First-principles data

| compound | space group | system | method | remark | result |
|---|---|---|---|---|---|
| Cs2SbOF5 | I4mm | (100) surface, 6.3 Å film | PBEsol | - | theoretical smallest valence-to-conduction band gap at the same k-point 3.374 eV |
| triclinic AuSbS2 (010) surface | P-1 | 11.6 Å film | HSE12 | - | ionization potential (IP) 5.84 eV |
| MgGeO3 ilmenite | - | ruthenium replacing germanium, 1 in 8 | rSCAN | - | M_tot per cell 2 Bohr magnetons; highest spin moment of any atom 1.566 Bohr magnetons |
| cubic ReSrF6 | Fm-3m | - | HSE06 | - | theoretical bandgap 4.08 eV |
| Ti2Ag | I4/mmm | Y substituting for Ti, 1 in 18 | r2SCAN | - | density of states N(E) averaged over approximately E_F ± 0.4 eV 0.674 states/eV per atom |
| monoclinic Mo2S2SeTe | C2/m | sheet, 3 layers | rVV10 | - | hole eff. mass (directional harmonic avg.) 0.975 m₀ |
| LiCl2 | P-1 | Na substituting for Li, 1 in 8 | HSE06 | doubtful: it includes the strain energy of another functional's geometry | substitution energy 0.01 eV |
| La4Pd3Rh | Cm | - | MACE-MPA-0 (machine-learned potential) | - | S-wave velocity of the polycrystalline material 1.477 km/s; Debye temperature from elastic wave velocities 168.6 K |
| trigonal MoNa3Cl6 | P-31c | - | r2SCAN | - | highest spin moment of any atom 2.292 Bohr magnetons |
| tetragonal AlInZr2 | P4/mmm | - | r2SCAN | - | density of states N(E) averaged over approximately E_F ± 0.4 eV 0.598 states/eV per atom |
| rhombohedral Mn3VTe8 | R-3m | - | rVV10 | without LO-TO splitting | highest Γ-point phonon frequency 220 cm⁻¹ |
| triclinic In2ZnS2Se2 | P1 | arsenic replacing selenium (site 2 of 2), 1 in 10 | r2SCAN | - | unit-cell edge length a 5.615 Å; cell length b 5.646 Å; c 6.882 Å; average nearest-neighbor distance at the 3-coordinate dopant site 2.557 Å; relative change in mean atomic volume 0.258 % |
| MgY2S3 | P-3m1 | - | SCAN | doubtful | density of states N(E) averaged over approximately E_F ± 0.4 eV 0.236 states/eV per atom |
| InAlCl6 | C2 | sheet, 4 layers | r2SCAN+rVV10 | - | ionization potential (IP) 8.23 eV |
| sodalite-type Al6Ca4O13 | - | - | HSE06 | - | theoretical widest DOS gap near the Fermi level E_F 5.558 eV; theoretical HOMO-LUMO energy gap ΔE_HL 5.558 eV |
| RbAg3Se2 | P-3m1 | neutral Se interstitial, 36-atom cell, from the pure elements | PET-OMat-S (machine-learned potential) | - | energy of formation 0.90 eV |
| Cs2Cu3HfF12 | R-3m | neutral F interstitial, 36-atom cell | HSE06 | not the ground state | theoretical HOMO-LUMO energy gap ΔE_HL 0.073 eV; M_tot per cell 7 Bohr magnetons; highest spin moment of any atom 1.121 Bohr magnetons |
| orthorhombic Ag2CaGeS4 | I222 | - | HSE06 | - | theoretical bandgap 1.31 eV |
| rhombohedral AlInO3 | R3c | - | r2SCAN | - | theoretical widest DOS gap near the Fermi level E_F 3.138 eV; theoretical HOMO-LUMO energy gap ΔE_HL 3.138 eV |
| monoclinic PtSnTiS6 | Cm | sheet, 2 layers | rVV10 | - | energy of cleavage 0.43 J m⁻² |
| In2Sr2O5 | - | (100) film, about 14 Å thick (on the ordered crystal's own axes) | r2SCAN | - | ionization potential (IP) 4.15 eV |
| α-WP2 | - | silver replacing tungsten, 10% Ag | r2SCAN+SOC | - | density of states N(E) averaged over approximately E_F ± 0.4 eV 0.352 states/eV per atom |
| tetragonal ZnPdTi2 (100) surface | I4/mmm | 7.7 Å film | PBEsol | - | density of states N(E) averaged over approximately E_F ± 0.2 eV 1.355 states/eV per atom |
| tetragonal PdPt5V4 | P4/mmm | - | MACE-MPA-0 (machine-learned potential) | - | shear modulus (VRH average) 99.90 GPa; E_VRH 261.4 GPa; C11 411.8 GPa; C12 114.0 GPa; C13 156.6 GPa; C33 369.8 GPa |
| monoclinic Sc6Sb5Te | C2/m | - | r2SCAN | - | closest atom–atom distance 2.895 Å |
| tetragonal Ni2PdTi3 (110) surface | P4/mmm | 7.9 Å film | HSEsol | - | theoretical bandgap 0.00 eV |
| tetragonal SnCrO4 | I-4m2 | - | PBEsol | - | density of states N(E) averaged over approximately E_F ± 0.2 eV 0.237 states/eV per atom; spin polarization P close to the Fermi level 99.95 %; shear modulus (VRH average) 44.71 GPa; E_VRH 124.2 GPa; C11 296.5 GPa; C12 147.1 GPa |
| monoclinic Pt3TeSe5 | Cm | - | vdW-DF-C09 | - | density of states N(E) averaged over approximately E_F ± 0.4 eV 0.283 states/eV per atom |
| rhombohedral Zn4CdS2Te3 | R3m | - | HSE06 | - | theoretical smallest valence-to-conduction band gap at the same k-point 1.333 eV |
| monoclinic Zn2Ni6Pt | C2/m | - | HISS | - | magnetic moment per atom 0.54 Bohr magnetons per atom |
| sulvanite-type VCu3Se4 | - | - | PBEsol | - | V/N 20.8 Å^3/atom |
| tetragonal InCo2Ti2 | P4/mbm | - | HSE06 | doubtful: it includes the strain energy of another functional's geometry | E_form -0.14 eV/atom |